Relaxed structures from a DFT study of an O vacancy near the interface of SiO2 on Si(111)

They can include metastable forms and reference structures, such as a clean host or a free molecule. Learned potentials proposed many of the starting structures, and made any amorphous part.

A periodic cell (H12O169Si364), relaxed in HSE06:
545
Lattice="11.5491 13.3358 0 -11.5491 13.3358 0 -0.2515 0.7446 30.4363" pbc="T T T"
Si -2.022 3.59 0.553
Si 5.598 10.329 0.63
Si 7.585 13.52 0.627
Si -2.009 16.949 0.559
Si -1.966 23.595 0.642
Si -0.107 0.273 0.697
Si 0.016 6.882 0.734
Si 3.743 6.918 0.746
Si -5.945 10.329 0.692
Si -1.957 10.26 0.678
Si 1.841 10.274 0.731
Si -3.943 13.542 0.655
Si -0.096 13.621 0.709
Si 0.02 20.235 0.725
Si 3.749 20.263 0.736
Si 1.851 23.612 0.731
Si 1.951 3.448 0.755
Si -3.938 6.84 0.837
Si -7.774 13.725 0.799
Si 3.769 13.726 0.809
Si 1.943 16.793 0.782
Si -5.879 16.931 0.839
Si 5.666 16.928 0.842
Si -3.936 20.185 0.849
Si -3.956 9.16 1.34
Si 7.585 9.17 1.325
Si -0.095 2.497 1.443
Si -3.903 15.799 1.407
Si 7.635 15.778 1.397
Si 1.887 5.712 1.498
Si -1.949 5.782 1.473
Si -7.797 9.149 1.522
Si -0.06 9.125 1.493
Si 3.754 9.151 1.496
Si -9.7 12.517 1.452
Si -5.876 12.52 1.509
Si -2.005 12.476 1.472
Si 1.848 12.514 1.462
Si 5.661 12.505 1.495
Si 9.531 12.469 1.452
Si -0.099 15.841 1.465
Si -1.941 19.135 1.482
Si 1.888 19.063 1.494
Si -0.064 22.474 1.478
Si -5.89 19.151 1.588
Si 5.657 19.151 1.584
Si -7.733 15.835 1.768
Si 3.814 15.837 1.778
Si -3.934 9.156 3.746
Si 7.611 9.16 3.735
Si -0.083 2.49 3.82
Si -1.971 5.793 3.831
Si -0.075 9.136 3.842
Si 3.775 9.152 3.847
Si -9.706 12.497 3.822
Si -2.004 12.483 3.829
Si 1.843 12.495 3.829
Si 9.539 12.478 3.814
Si -3.907 15.807 3.796
Si -0.086 15.83 3.836
Si 7.639 15.797 3.785
Si -1.967 19.136 3.838
Si -0.08 22.478 3.831
Si 1.865 5.772 3.857
Si -7.778 9.151 3.867
Si -5.861 12.497 3.863
Si 5.684 12.487 3.851
Si 1.866 19.116 3.856
Si -5.868 19.157 3.917
Si 5.68 19.158 3.914
Si -7.763 15.823 4.055
Si 3.786 15.823 4.062
Si -3.914 4.691 4.594
Si -0.066 4.692 4.648
Si -2.018 8.035 4.589
Si 1.853 8.017 4.607
Si -5.837 8.061 4.631
Si 5.712 8.062 4.624
Si -7.79 11.383 4.638
Si -3.929 11.362 4.6
Si -0.078 11.37 4.611
Si 3.759 11.377 4.635
Si 7.617 11.361 4.596
Si -1.999 14.704 4.623
Si 9.551 14.699 4.609
Si -3.91 18.034 4.603
Si -2.02 21.379 4.585
Si 1.844 21.357 4.613
Si -0.081 24.709 4.603
Si 3.775 4.722 4.732
Si -9.729 14.699 4.667
Si -5.809 14.702 4.679
Si 1.82 14.699 4.67
Si 5.74 14.693 4.672
Si -0.063 18.035 4.655
Si 3.774 18.06 4.73
Si -3.914 4.707 6.954
Si -0.069 4.704 6.996
Si -2.009 8.04 6.962
Si 1.854 8.031 6.962
Si -5.839 8.058 6.987
Si 5.71 8.059 6.983
Si -7.784 11.382 6.998
Si -3.922 11.364 6.965
Si -0.082 11.373 6.969
Si 3.766 11.377 6.995
Si 7.625 11.363 6.961
Si -9.722 14.7 7.022
Si -5.827 14.702 7.023
Si -2.002 14.709 6.982
Si 1.826 14.699 7.023
Si 5.724 14.695 7.015
Si 9.548 14.705 6.971
Si -3.913 18.047 6.963
Si -0.069 18.046 7.002
Si -2.011 21.381 6.961
Si 1.848 21.37 6.967
Si -0.084 24.711 6.963
Si 3.777 4.719 7.056
Si 3.776 18.055 7.054
Si -0.096 0.249 7.789
Si -2 3.595 7.751
Si 1.846 3.594 7.793
Si -3.925 6.928 7.767
Si -0.073 6.936 7.753
Si 3.782 6.95 7.778
Si -5.848 10.277 7.774
Si -1.998 10.26 7.765
Si 1.836 10.252 7.752
Si 5.701 10.275 7.774
Si -7.775 13.604 7.794
Si -3.911 13.579 7.775
Si -0.097 13.584 7.792
Si 3.775 13.601 7.784
Si 7.641 13.576 7.772
Si -5.826 16.937 7.769
Si -2 16.937 7.76
Si 1.845 16.93 7.792
Si 5.722 16.932 7.759
Si -3.926 20.269 7.77
Si -0.078 20.277 7.761
Si 3.78 20.286 7.776
Si -2 23.599 7.765
Si 1.832 23.593 7.752
Si -1.999 3.607 10.099
Si 1.85 3.603 10.138
Si -3.927 6.937 10.133
Si -0.061 6.941 10.114
Si 3.781 6.942 10.124
Si 1.829 10.248 10.107
Si -5.847 10.278 10.13
Si -1.995 10.269 10.132
Si 5.702 10.275 10.132
Si -3.923 13.585 10.124
Si -0.102 13.587 10.147
Si 3.772 13.606 10.148
Si 7.63 13.581 10.123
Si 11.449 13.588 10.146
Si -5.82 16.943 10.112
Si -2 16.949 10.108
Si 1.848 16.937 10.136
Si 5.729 16.936 10.102
Si -3.927 20.278 10.138
Si -0.066 20.283 10.122
Si 3.779 20.277 10.121
Si -1.998 23.608 10.133
Si 1.825 23.588 10.107
Si -7.778 13.609 10.162
Si -0.089 2.491 10.885
Si -1.983 5.835 10.881
Si 1.865 5.827 10.917
Si -0.086 9.145 10.948
Si -7.785 9.166 10.877
Si -3.917 9.168 10.914
Si 3.766 9.164 10.886
Si -9.717 12.466 10.896
Si -5.846 12.493 10.938
Si 1.836 12.465 10.884
Si 5.702 12.492 10.929
Si -3.905 15.81 10.886
Si -0.091 15.826 10.887
Si 7.646 15.806 10.881
Si -7.749 15.862 10.898
Si 3.799 15.856 10.885
Si 5.692 19.147 10.906
Si -5.856 19.155 10.918
Si -1.987 19.178 10.895
Si 1.861 19.162 10.911
Si -3.918 22.506 10.924
Si -2.026 12.482 10.959
Si 9.528 12.482 10.964
Si -0.091 22.489 10.953
Si -0.08 2.5 13.225
Si -1.965 5.844 13.228
Si 3.759 9.165 13.226
Si -9.73 12.452 13.244
Si 1.824 12.453 13.228
Si -3.892 15.811 13.231
Si -0.088 15.833 13.228
Si 7.662 15.806 13.227
Si -7.733 15.897 13.246
Si 3.814 15.886 13.23
Si -1.97 19.191 13.245
Si 3.757 22.5 13.214
Si 1.879 5.831 13.28
Si -0.099 9.137 13.327
Si -3.913 9.175 13.275
Si -5.851 12.499 13.302
Si -2.055 12.495 13.329
Si 5.693 12.499 13.292
Si 9.502 12.497 13.338
Si 5.685 19.137 13.265
Si -5.863 19.151 13.28
Si 1.873 19.163 13.271
Si -3.916 22.515 13.287
Si -0.105 22.486 13.334
Si -9.662 14.721 13.84
Si 1.883 14.718 13.833
Si -3.882 4.705 13.922
Si -5.858 8.052 13.936
Si -3.886 18.046 13.934
Si -0.052 4.716 14.023
Si 5.691 8.062 13.971
Si -7.787 11.367 14.026
Si 3.76 11.37 14.03
Si 5.717 14.749 14.014
Si -5.833 14.754 14.025
Si -0.057 18.052 14.021
Si 1.863 21.383 14.049
Si -2.039 8.023 14.134
Si 1.871 8.046 14.072
Si -0.128 11.38 14.056
Si -1.984 14.733 14.108
Si 9.577 14.737 14.106
Si -0.131 24.719 14.102
Si -3.967 11.363 14.181
Si 7.579 11.374 14.172
Si -7.776 18.088 14.2
Si 3.766 18.072 14.177
Si -2.039 21.375 14.157
Si -9.616 14.705 16.121
Si 1.919 14.694 16.114
Si -5.862 8.048 16.25
Si -3.859 18.018 16.246
Si 7.697 18.004 16.233
Si 5.697 8.075 16.294
Si -0.014 4.731 16.37
Si 1.888 8.055 16.433
Si -7.82 11.355 16.371
Si -0.197 11.375 16.407
Si 3.72 11.361 16.377
Si -5.836 14.771 16.368
Si 5.717 14.756 16.356
Si -0.024 18.065 16.367
Si 1.879 21.388 16.401
Si -2.077 7.96 16.531
Si -1.959 14.76 16.496
Si 9.616 14.765 16.493
Si -0.202 24.714 16.474
Si -4.018 11.341 16.599
Si 7.52 11.369 16.582
Si 3.766 18.073 16.621
Si -2.071 21.324 16.564
Si -7.767 18.117 16.655
Si -7.749 13.599 17.02
Si 0.051 13.634 17.036
Si 3.795 13.603 17.02
Si 1.835 3.481 17.148
Si -4.104 6.797 17.142
Si 1.741 10.299 17.094
Si -11.47 13.649 17.07
Si 1.806 16.794 17.15
Si 5.803 16.986 17.132
Si 1.757 23.624 17.101
Si -1.925 3.695 17.231
Si -0.039 6.944 17.177
Si -3.948 13.652 17.167
Si 7.627 13.669 17.158
Si -5.745 17.005 17.165
Si -1.936 17.032 17.23
Si -4.086 20.151 17.162
Si -0.036 20.281 17.17
Si -6.001 10.157 17.27
Si -2.074 10.182 17.307
Si 5.548 10.196 17.294
Si 3.851 20.39 17.292
Si 3.874 7.108 17.378
Si -2.128 23.548 17.365
H -7.802 13.631 18.498
H 3.747 13.646 18.498
O -10.985 13.839 18.644
O 0.509 13.8 18.617
O 1.563 3.028 18.728
O -4.653 6.467 18.687
O 1.587 10.344 18.721
O 1.505 16.329 18.723
O 6.161 17.204 18.735
O -4.6 19.822 18.716
O 1.667 23.646 18.734
O -4.134 13.855 18.793
O 7.486 13.89 18.781
O -5.392 17.239 18.77
O -1.805 3.918 18.87
O -6.298 9.835 18.882
O 5.264 9.931 18.92
O -1.816 17.264 18.867
O 4.138 20.77 18.895
O 4.185 7.535 18.973
O -2.017 9.991 18.957
O -2.247 23.406 19.016
Si 0.18 6.837 19.507
Si -10.305 15.002 19.543
Si 1.166 14.962 19.529
Si 0.18 20.171 19.496
Si 6.566 18.502 19.624
Si -4.959 18.532 19.655
Si -6.997 8.708 19.845
H 1.242 5.872 19.869
Si 4.546 8.843 19.918
H 1.219 19.187 19.873
O -1.285 19.629 20.027
O -1.265 6.264 20.062
O 0.602 8.302 20.117
Si 1.578 9.606 20.147
O -3.623 11.671 20.115
O 0.612 21.632 20.109
Si -2.018 4.823 20.209
Si -3.53 13.278 20.157
Si 8.067 13.463 20.207
O 2.503 14.395 20.231
O -8.961 14.451 20.249
Si -2.007 18.176 20.204
Si 1.638 22.896 20.154
O -2.005 13.756 20.318
O 9.614 13.869 20.337
O -3.611 4.927 20.435
Si -2.675 10.39 20.378
O 7.922 11.866 20.366
O 3.113 9.286 20.517
O -3.597 18.254 20.475
O 3.16 22.51 20.52
Si -2.735 23.859 20.492
O 5.312 18.672 20.645
O 0.205 1.944 20.74
O 0.106 15.227 20.711
O -6.205 18.761 20.671
O -3.562 9.217 21.037
O -6.007 8.455 21.123
O 1.062 10.682 21.221
O 1.162 23.979 21.239
O 5.475 8.729 21.27
O -3.643 22.797 21.29
O -4.313 13.847 21.413
Si -0.943 14.23 21.43
O 7.286 14.245 21.361
Si 10.719 14.256 21.439
O -1.446 24.099 21.404
O -1.448 4.141 21.537
O -1.543 10.742 21.452
O 4.731 14.585 21.498
O -1.362 17.521 21.512
O -6.755 14.705 21.551
Si 3.144 14.728 21.663
Si -8.349 14.795 21.695
O -0.085 26.25 21.919
Si -4.823 9.101 22.045
Si -0.164 11.303 22.043
O -0.203 12.915 21.991
Si -0.074 24.64 22.015
O 2.72 16.228 22.116
O -8.781 16.29 22.146
Si 6.619 9.367 22.287
Si 6.018 14.096 22.324
Si 5.197 18.732 22.257
Si -6.323 18.882 22.28
Si -5.497 14.198 22.408
O 1.405 6.765 22.6
O -5.22 10.55 22.64
O -1.597 15.139 22.607
O 1.417 20.115 22.578
O 10.113 15.109 22.679
O 6.628 19.325 22.678
O -4.898 19.512 22.682
O 3.961 6.452 22.762
O 5.836 12.564 22.753
O 2.617 13.705 22.807
O -8.888 13.769 22.833
O 3.956 19.653 22.771
Si -1.073 3.351 22.878
Si -1.121 16.681 22.854
H 0.66 20.574 22.943
H 0.602 7.126 22.976
O 5.175 17.278 22.969
O -6.358 17.458 23.038
O 0.473 3.521 23.203
O 0.418 16.664 23.247
O -5.93 12.925 23.266
O -4.421 8.305 23.417
O -4.971 15.31 23.434
Si 2.024 3.392 23.521
Si 1.985 16.65 23.504
O 0.03 24.179 23.546
Si 2.582 6.32 23.621
O -0.025 10.818 23.564
O 6.256 14.998 23.632
Si 2.558 19.605 23.609
O -4.514 21.796 23.603
Si 6.143 11.285 23.687
Si -5.485 11.525 23.892
Si -4.538 6.802 23.997
O 2.529 4.787 24.093
Si -5.546 16.62 24.148
O -1.838 17.391 24.1
O 2.419 18.073 24.059
Si -4.54 20.246 24.058
O -1.805 3.965 24.161
Si 5.909 16.474 24.161
Si -9.273 14.023 24.393
Si 2.29 13.977 24.376
O -3.174 6.196 24.639
O 4.836 11.01 24.615
O -9.228 15.612 24.649
O 2.372 15.562 24.629
O 0.785 13.541 24.695
O -10.78 13.555 24.668
O 7.248 17.171 24.712
O -3.136 19.672 24.658
O -6.713 11.035 24.808
O 7.332 11.682 24.764
O -4.3 17.378 24.806
O 2.312 10.844 24.873
O -4.198 11.721 24.869
H -1.659 13.067 24.928
H 9.875 13.073 24.893
O 2.379 7.126 25.019
Si 0.732 10.553 24.953
O 2.371 20.415 25.01
Si 0.739 23.895 24.956
O 2.317 24.201 24.953
Si -2.944 4.632 25.054
Si -2.892 18.104 25.063
O -5.766 19.892 25.079
O 5.789 19.893 25.052
O 0.593 8.995 25.297
O -8.223 13.238 25.335
O 3.382 13.19 25.266
O 0.613 22.326 25.263
O -6.547 16.251 25.358
O 4.904 16.353 25.409
Si 3.6 11.598 25.466
Si -7.987 11.655 25.581
Si -0.418 26.364 25.636
Si -0.399 13.022 25.667
O 0.023 24.848 26.046
Si 1.47 7.907 26.099
O 0.054 11.508 26.067
Si 1.476 21.233 26.078
Si 7.52 11.904 26.365
Si -3.995 11.946 26.462
O -2.546 4.543 26.619
O -2.437 17.976 26.609
Si -5.816 19.574 26.669
Si 5.759 19.614 26.651
O 7.455 13.459 26.808
O -2.595 11.267 26.91
O 8.928 11.258 26.852
O -4.006 13.51 26.856
Si -6.453 16.586 26.935
O 0.339 7.104 26.959
O -0.524 13.933 26.981
O 11.001 13.932 26.954
Si 5.108 16.649 26.975
O 0.337 20.453 26.95
O -4.516 7.116 27.133
O 3.807 11.363 27.057
O -5.713 18.021 27.084
O 5.894 18.066 27.087
O 2.466 8.55 27.201
O 6.369 11.13 27.162
O -7.773 11.45 27.173
O -4.525 20.374 27.171
O 2.476 21.887 27.172
O 4.355 6.751 27.299
O -5.172 11.227 27.271
O 4.379 20.117 27.287
O -7.898 16.659 27.622
O -5.637 15.419 27.68
O 5.942 15.457 27.654
O 3.691 16.739 27.714
O -0.625 3.123 27.79
O -0.907 9.347 27.807
O 8.52 15.618 27.821
O -3.073 15.743 27.794
O -0.614 16.467 27.788
O -0.923 22.694 27.776
Si -2.156 3.626 27.893
Si 5.029 10.776 27.945
Si 7.283 14.615 27.926
O -9.968 15.12 27.925
O 1.607 15.163 27.908
Si -2.123 17.029 27.886
Si -0.013 1.643 28.042
Si 3.747 8.036 28.041
O -6.673 9.221 28.031
Si -6.529 10.824 28.004
Si -4.243 14.67 27.952
Si 0.014 14.999 28.048
Si 3.76 21.4 28.024
O -2.088 7.03 28.076
Si -0.644 7.757 28.075
O 4.877 9.178 28.055
Si -2.211 10.262 28.114
O -2.084 20.375 28.083
Si -0.646 21.111 28.065
Si -2.241 23.598 28.067
Si -3.572 7.631 28.301
O -3.451 9.238 28.322
Si -3.576 20.955 28.302
O -3.473 22.563 28.272
Si -8.852 15.974 28.714
Si 2.702 16.003 28.74
O -2.359 4.357 29.329
O -2.313 17.74 29.335
O 7.244 14.025 29.429
O -2.071 24.441 29.433
O -0.431 1.07 29.491
O -0.004 7.576 29.539
O 3.358 7.643 29.544
O -2.034 11.109 29.472
O -6.475 11.342 29.522
O 5.093 11.345 29.451
O -4.238 14.083 29.453
O -0.393 14.434 29.503
O -0.001 20.944 29.529
O 3.374 21.014 29.531
O 1.991 3.813 29.599
O -8.04 14.911 29.639
O 1.964 17.154 29.626
O -4.269 7.191 29.673
H 1.595 10.997 29.675
O 3.499 14.918 29.651
O -4.257 20.538 29.687
H 1.62 24.326 29.676
H -6.29 17.688 29.796
H 5.249 17.69 29.801
